DFT results

optB88-vdW//rev-vdW-DF2 gives W(CO)6(a) → W(CO)5(a) + CO(a) on the tungsten (110) surface (remark: the same calculation in rev-vdW-DF2 missed its lab check; the path may rise further; only an estimate, as no saddle converged) an activation energy (Ea) relative to the adsorbed reactant state of 0.39 eV and a transition-state energy relative to the gas-phase reactant of -0.11 eV. RPBE//rev-vdW-DF2 predicts that the H-transfer step from adsorbed N2H4 to the Ir(111) surface, N2H4* → NH2NH* + H* has an activation energy (Ea) relative to the adsorbed reactant state of 0.72 eV and a transition-state energy relative to the gas-phase reactant of -0.02 eV. r²SCAN+rVV10//rev-vdW-DF2 predicts that the reaction TaH3(Cp)* → TaH3* + (Cp)* on Si-terminated TaSi2(10-12) (remark: the same calculation in rev-vdW-DF2 missed its lab check; the surface itself rearranges; a much lower path may exist; DFT didn't follow the whole path) has an activation energy (Ea) relative to the adsorbed reactant state of 2.82 eV. RPBE//rev-vdW-DF2 predicts that the reaction AlHI* → AlH* + I* on Al-terminated Al3Ti(110) (remark: the top lies below the separated reactants or products) has an activation energy (Ea) relative to the adsorbed reactant state of 0.18 eV. RPBE//rev-vdW-DF2 gives the reaction cyclo[C(CH)CHCHCHCH]* → CHCHCHCHCCH* on Si-terminated PtSi(011) (axes b < a < c) an activation energy (Ea) relative to the adsorbed reactant state of 1.73 eV. rev-vdW-DF2 gives the elementary step cyclo[CH2CH2CH2CHCH]* → cyclo[CH2CH2CHCHCH]* + H* on the Al/Ir-terminated IrAl(110) surface (remark: this method missed its lab check) an activation energy (Ea) relative to the adsorbed reactant state of 0.81 eV and a transition-state energy relative to the gas-phase reactant of -0.59 eV. optB88-vdW//rev-vdW-DF2 predicts that dissociation of adsorbed cyclo[CCHCHCHCH] into cyclo[CCCHCHCH]* and H* on Mo(111) (remark: the same calculation in rev-vdW-DF2 missed its lab check) has an activation energy (Ea) relative to the adsorbed reactant state of 0.53 eV. rev-vdW-DF2 gives MoO2Cl* dissociation to MoO2* and Cl* on Mo/Si-terminated t-MoSi2(110) (remark: this method missed its lab check; the barrier may be too low, as DFT didn't follow the whole path; the saddle is mainly another motion than the bond's breaking) an activation energy (Ea) relative to the adsorbed reactant state of 0.79 eV. rev-vdW-DF2 predicts that the elementary step TiBr4* → TiBr3* + Br* on the Al-terminated (110) surface of γ-TiAl (remark: this method missed its lab check) has an activation energy (Ea) relative to the adsorbed reactant state of 0.38 eV and a transition-state energy relative to the gas-phase reactant of -2.01 eV. RPBE//rev-vdW-DF2 predicts that the H-transfer step from adsorbed CH3C(C)CH to the Ru(10-15) surface, CH3C(C)CH* → CH2C(C)CH* + H* has an activation energy (Ea) relative to the adsorbed reactant state of 0.94 eV. optB88-vdW//rev-vdW-DF2 predicts that the reaction CCHCHCHC* → CHCHCHC* + C* on Si-terminated ZrSi2(021) (axes c < a < b) (remark: the same calculation in rev-vdW-DF2 missed its lab check) has an activation energy (Ea) relative to the adsorbed reactant state of 0.89 eV. r²SCAN+rVV10//rev-vdW-DF2 gives the H-transfer step from adsorbed CH2CH to the Cu(111) surface, CH2CH* → CH2C* + H* (remark: the same calculation in rev-vdW-DF2 missed its lab check) an activation energy (Ea) relative to the adsorbed reactant state of 0.93 eV.